Calculated properties

orthorhombic TaNbWMo (Cmmm) by PBEsol => density of states within about 0.4 eV of the Fermi level 0.714 states/eV per atom, energy relative to the P4mm order 0.692 meV/atom